## diamond cubic Si (space group Fd-3m), Cu on Si's site, charge +1, spin 1, about C3v symmetry, nucleus: Si with 4 Si at 2.35 to 2.36 Å, 5.94 Å from the atom with the most spin, mean of 6 alike
PBEsol on HSE06 geometries results
remark: the ground state is unsure
spin density integrated over the atom's Voronoi cell: 0.029 electrons

## the gas-phase reaction BMe2(vinyl) → BHMe2 + C2H2
transition-state theory on ωB97M(2)//PBE0-D3(BJ) results
remark: not checked against measurements
log10 of the first-order rate coefficient at the high-pressure limit, in s⁻¹, at 200 °C: -11.6
log10 of the first-order rate coefficient at the high-pressure limit, in s⁻¹, at 300 °C: -7.2
log10 of the first-order rate coefficient at the high-pressure limit, in s⁻¹, at 400 °C: -4.1

## InGaZnO$_4$ in a low-density amorphous state at 5.24 g/cm³, Zn atom (neighbours O at 1.86 and 1.99 Å; H at 1.63 and 1.87 Å; nearest metal Zn at 2.84 Å; 1.63 Å from the defect) at an O vacancy holding two H (charge 0; as two H on metals; the missing O was bonded to 2 Ga and 1 Zn; nearest metals Zn at 1.7 Å, Ga at 2.0 Å, Ga at 2.7 Å, Zn at 2.8 Å and Zn at 3.5 Å)
r²SCAN ΔSCF results
remark: not checked against measurements; a learned potential made the glass; includes a lasting rearrangement of the glass
core-electron binding energy shift ΔCEBE of Zn 2p from the Zn mean in the defect-free film: 0.67 eV

## clean C54-TiSi$_2$(001), MoO2Cl2 adsorbed on a full inhibitor layer of trimethoxy(propyl)silane (bound by Si(nPr)(OMe)3 → SiC5H13O2* + CH3O*; 1.3 per nm²), less one molecule per cell,, 1.57 nm² cell, gas at 10 Pa
transition-state theory on rev-vdW-DF2//r²SCAN+rVV10 results
remark: not checked against measurements; the slab has a lower form; with estimated vibrations
log10 of the equilibrium fractional coverage of the molecular (non-dissociated) precursor state at 400 °C, ignoring its reactions: 0.0

## reaction Ta(HF)N* → TaN* + HF* on N-terminated ε-TaN(10-11)
harmonic transition-state theory on rev-vdW-DF2 results
remark: this method missed its lab check on barriers; a reactant or product has no intact minimum
log10 of the forward rate constant in s⁻¹ at 200 °C: 9.3
log10 of the forward rate constant in s⁻¹ at 300 °C: 10.0
log10 of the forward rate constant in s⁻¹ at 400 °C: 10.4

## first transition state in the aqueous cleavage of the Si-O bond of Si(OSiH3)2F-OSiH3 (a cluster model of SiO2) by acid hydrolysis with H3O⁺, 3 further explicit waters, etchant at 1 mol/L, associative path; at this point: Si-O forms
ωB97M-V/SMD//B3LYP-D4 results
Wiberg bond order between the central Si and the leaving O: 0.74
charge of the central Si in Knizia's intrinsic atomic orbital scheme: 1.94 e
partial charge on the leaving oxygen from intrinsic atomic orbital analysis: -1.01 e
Si-O WBO (bond being formed): 0.21

## Ru (space group Fm-3m, #225), cadmium replacing ruthenium at the intrinsic stacking fault on the (111) plane
PBEsol on rescaled r²SCAN geometries (VASP) results
remark: not checked against measurements; the reference site may not be converged
E$_{seg}$ at the site nearest the fault plane, negative for binding: 0.705 eV
ΔE$_{seg}$ (most favorable site near the fault, negative = segregation favored): -0.098 eV

## reaction CF$_3$COOH⁺(g) → CF$_3$CO$_2$(g) + H⁺(g), parent molecule: trifluoroacetic acid
ωB97M-V//ωB97X-D3(BJ) results
remark: not checked against measurements
D(0 K): 6.91 eV

## a free-standing (111) film of 5 cation layers cut from monoclinic (P21/c) Hf0.5Zr0.5O2, Hf and Zr in alternate planes, with 5 H2O taken up on each face per 49 Å² cell
one-shot HSE06 on r²SCAN+rVV10 orbitals and geometries results
remark: not checked against measurements
energy with respect to the bulk monoclinic (P21/c) phase and isolated H$_2$O at 0 K: -87.3 meV per cation

## bare W(110), C atom (bonded to H and 2 C, and to 2 W of the surface; one of 2 alike) of intact adsorbed (2,4-dimethylpentadienyl)(ethylcyclopentadienyl)ruthenium, coverage 0.88 per nm²
r²SCAN+rVV10 results
remark: partly dissociated, with a bond stretched by over 18%
C–H bond length: 1.14 Å
C-C bond distance: 1.49 Å
smallest r(C–W) to a substrate atom: 2.23 Å
longest adsorbate–surface C–W bond: 2.36 Å
z − z(top heavy atom of the adsorbate-free surface): 1.9 Å

## (100)-oriented Ir1 Si1 surface (space group Pnma, #62), outer planes as cut: Si/Ir2/Si/Si at depths of 0.0/1.0/2.0/2.8 Å, axes: 5.6 × 3.3 × 6.3 Å
r²SCAN+rVV10//rev-vdW-DF2 results
remark: not checked against measurements
surface energy: 3.04 J/m^2

## dissociative ionization of gas-phase RuI(CO)$_4$ by electron impact to give Ru(CO)$_4$⁺ + I + 2e⁻
r²SCAN-D4//ωB97X-D3(BJ) results
remark: not checked against measurements
thermochemical threshold E$_{th}$(0 K): 9.70 eV

## α-quartz SiO2 (space group P3221), Ge on Si's site next to interstitial O, charge +2, spin 1, about C1 symmetry, nucleus: O with 1 Si at 1.64 Å and 1 Ge at 1.72 Å, 2.61 Å from the atom with the most spin
HSE results
p-projected spin magnetization within the atom's PAW sphere: 0.014 electrons

## clean (-111)-oriented monoclinic ZrO$_2$ surface, O atom (bonded to H and C, and to Zr of the surface) of intact adsorbed acetic acid, coverage 0.75 per nm²
r²SCAN on r²SCAN+rVV10 geometries results
remark: at best metastable, as a reacted form is lower
Bader charge on O in the ground state: -1.17 e
Bader charge of O with the core hole (hole charge included): -0.90 e
Bader electrons gained by the adsorbate upon core-hole creation (overestimates the charge transfer): 0.28

## H-transfer step from adsorbed AlHF$_2$ to the Ir(111) surface, AlHF$_2$* → AlF$_2$* + H*
harmonic transition-state theory on rev-vdW-DF2 results
remark: this method missed its lab check on barriers; a bond is so stretched that an adsorbate may be little more than its pieces; no saddle was found on the path
log10 of the forward rate constant in s⁻¹ at 200 °C: 12.0
log10 of the forward rate constant in s⁻¹ at 300 °C: 12.3
log10 of the forward rate constant in s⁻¹ at 400 °C: 12.6

## amorphous oxide with a metal composition of In:Ga:Zn = 10:1:1, Zn atom (bonded to 4 O; 3.80 Å from the defect) at interstitial H (charge -1; as a hydroxyl; nearest metals In at 2.5 Å, In at 2.6 Å, In at 2.8 Å, In at 2.8 Å and Zn at 3.4 Å)
HSE06 on r²SCAN geometries results
remark: such values missed their lab check; a learned potential made the glass; it may ionize in a larger cell; metals trap two of the electrons, and in HSE06 such forms are almost never as stable as charge +1
zinc-67 quadrupolar coupling C_Q: -25.9 MHz

## AlN(10-10), outermost Al atoms each bonded to one NH$_2$, outermost N atoms each bonded to one H, reaction N-AlCl2* + N2H4 → N-AlCl(NHNH2)* + HCl (co-reactant's ligand exchange; following N-H* + AlCl3 → N-AlCl2* + HCl; the grafted Al is bonded to one N and two NH2 of the surface), 0.93 nm² cell
r²SCAN+rVV10 results
zero-point vibrational contribution to the activation energy out of the adsorbed precursor state: 0.03 eV
change in the transition-state energy on including ZPE, versus separated reactants: 0.10 eV
ZPE contribution to the adsorption energy of the precursor state before reaction: 0.07 eV
zero-point vibrational energy (ZPVE) correction to the reaction energy between separated reactants and separated products: -0.13 eV

## a-Si$_3$N$_4$ surface bearing 4.3 NH$_2$ groups and 4.3 NH groups per nm², reaction N-H* + SiPh(OMe)3 → N-SiPh(OMe)2* + MeOH (SiPh(OMe)3 = trimethoxy(phenyl)silane), 1.16 nm² cell, gas at 10 Pa
transition-state theory on ωB97M-V//r²SCAN+rVV10 results
remark: r2SCAN+rVV10 missed its lab check on sticking probabilities; its edge-sharing tetrahedra may be unusually reactive; one patch of a glass that a learned potential made; the adsorbed and transition states count from slightly different forms of the surface; the slab has a lower form
Arrhenius activation energy of the reaction from the adsorbed state at 250 °C: 1.32 eV
log10 of the rate constant from the adsorbed state in s⁻¹ at 250 °C: -1.9

## Mg + Cr system (two neutral atoms in free space), lowest electronic state found, relative to the separate atoms
scalar-relativistic r²SCAN results
remark: not checked against measurements
pair interaction energy at an interatomic distance of 0.45 Å: 830.9 eV
pair interaction energy at an interatomic distance of 0.5 Å: 607.6 eV
pair interaction energy at an interatomic distance of 0.6 Å: 352.4 eV
pair interaction energy at an interatomic distance of 0.7 Å: 223.7 eV
pair interaction energy at an interatomic distance of 0.8 Å: 148.8 eV
pair interaction energy at an interatomic distance of 0.9 Å: 98.70 eV

## amorphous SiBCN network in which 8% of the atoms are hydrogen (simulation cell Si$_{28}$B$_{24}$N$_{54}$C$_8$H$_{10}$), one Ne atom
r²SCAN+rVV10 results
remark: not checked against measurements; the glass is a bond-switching model
binding energy at the deepest site in the host (free gas as zero, negative if bound, median across 5 cells): -0.18 eV
median solution energy over 5 cells with zero-point correction (most favourable site in each, relative to the free gas, negative if bound): -0.17 eV

## CH3NCCH2 adsorbed on Al/Ni-terminated NiAl(110)
rev-vdW-DF2 results
d$_{min}$(C–Al), adsorbate C to surface Al: 2.22 Å
d$_{min}$(C–Ni), adsorbate C to surface Ni: 1.93 Å
d$_{min}$(N–Al), adsorbate N to surface Al: 1.94 Å
d$_{min}$(N–Ni), adsorbate N to surface Ni: 2.11 Å
r$_{max}$(C–H), adsorbate-internal bonds: 1.10 Å
C–C bond length in the adsorbate: 1.41 Å

## V_O + H near the interface of a-SiO$_2$ on a-InGaZnO$_4$, 0.3 Å into the amorphous SiO2 from interface 1
HSE results
remark: one site in one model; a nearby site is lower; a lower state of another sort isn't counted; the passivant doesn't stay bonded at the defect; binding against interstitial H probably comes from the glass's unlike sites, not an attraction; its depth differs with its charge; not checked against measurements
binding energy (positive if bound) relative to interstitial H 4.1 Å into the amorphous SiO$_2$, Fermi level at mid-gap of amorphous InGaZnO$_4$: 0.44 eV

## Co + Pd system (two neutral atoms in free space), lowest electronic state found, spin-unrestricted
scalar-relativistic Hartree-Fock results
remark: unlike r2SCAN's
net number of unpaired electrons at 0.5 Å: 3

## Ga1 N1, vacancy–As defect pair (Vac$_{Ga}$–As$_{N}$), net spin 1 μB at charge -2 and 0 μB at charge -3
r²SCAN results
remark: one charge would lose its carrier to a band
mass-weighted structural difference ΔQ = (Σ m$_i$ ΔR_i²)^½ between charge states -2 and -3: 1.63 amu^½ Å
largest atomic displacement between the -2 and -3 charge states: 0.16 Å

## one Br atom on unsupported monolayer graphene containing a six-atom ring vacancy with substitutional O at its 6 edge sites
r²SCAN+rVV10 results
remark: the atom probably desorbs more easily than it passes
zero-point correction to the barrier to pass through the sheet from where it lands: 0.00 eV

## amorphous Al$_2$O$_3$ surface with an OH density of 7.2 nm⁻², MoOCl4 adsorbed on a full inhibitor layer of ethanol (bound by EtOH + OH* → C2H5O* + H2O; 5.4 per nm²), less one molecule per cell,, 1.11 nm² cell
r²SCAN+rVV10 results
remark: not checked against measurements; one patch of a glass that a learned potential made; the slab has a lower form
adsorption energy of the intact molecule, negative when bound: -0.87 eV

## gas-phase reaction GaMe2(hfac) → GaMe2 + hfac, hfac: hexafluoroacetylacetonato
a collision-limit estimate on PBE0-D3(BJ) results
remark: not checked against measurements
maximum possible log10 k∞ at 200 °C, k∞ in s⁻¹: -30.6
maximum possible log10 k∞ at 300 °C, k∞ in s⁻¹: -21.6
maximum possible log10 k∞ at 400 °C, k∞ in s⁻¹: -15.3

## beta-Ga$_2$O$_3$ (C2/m) containing 3.2×10²¹ niobium atoms per cubic centimeter in place of 8.33% of its gallium atoms, periodic array of neutral dopants, site beside 6 O, at the undoped r2SCAN lattice, site symmetry m
r²SCAN results
remark: the same calculation in HSE06 missed its lab check; dopant states pin the Fermi level, so the carrier count is an estimate
[m$_{opt}$(SOC) − m$_{opt}$(no SOC)]/m$_{opt}$(no SOC) for the rigid-band pristine host with the same number of electrons: 0.0 %

## anatase TiO2 (space group I41/amd), interstitial Ru
r²SCAN results
remark: the spin is unsure; a lower state may be missing
unpaired electron number in the q = +6 state: 2
unpaired electron number in the q = +3 state: 1
unpaired electron number in the q = +2 state: 0.0
unpaired electron number in the q = 0 state: 0.0
local magnetic moment on the Ru atom in charge state +6, within its PAW sphere: 1.34 μB
local magnetic moment on the Ru atom in charge state +3, within its PAW sphere: 0.83 μB

## cubic Y$_2$O$_3$, Ir on the Y site, on the 8a site with 6 O neighbours at a mean 2.28 Å
r²SCAN with HSE06 band edges results
zero-phonon transition energy for electron capture by the q = +1 defect: 3.05 eV
lattice relaxation energy for electron capture by the +1 charge state: 0.85 eV
mean energy of the phonons coupled to electron capture by a center of charge +1: 68 meV
Huang–Rhys factor (lower bound) for electron capture in the +1 charge state: 12.3
classical barrier for nonradiative electron capture in the +1 charge state: 1.44 eV
emission linewidth at room temperature for electron capture by the +1 charge state: 0.61 eV

## H-transfer step from adsorbed Mo(CH$_2$CHCH$_2$)$_4$ to the Mo(110) surface, Mo(CH$_2$CHCH$_2$)$_4$* → Mo(CH$_2$CHCH$_2$)$_3$(CH$_2$CHCH)* + H*
r²SCAN+rVV10//rev-vdW-DF2 results
remark: this method puts whole depositions too far uphill
reaction energy at infinite separation of the adsorbed species: -4.67 eV

## gas-phase reaction TiCl3(NHiPr) → TiCl3 + NHiPr
ωB97M-V//PBE0-D3(BJ) results
remark: not checked against measurements; unsure, as CCSD(T) disagrees
bond dissociation energy at 298 K (as an enthalpy): 305.1 kJ/mol
ΔG$_r$ at 298 K and 1 bar: 249 kJ/mol
ΔG$_r$ at 500 K and 1 bar: 208 kJ/mol
ΔG$_r$ at 700 K and 1 bar: 168 kJ/mol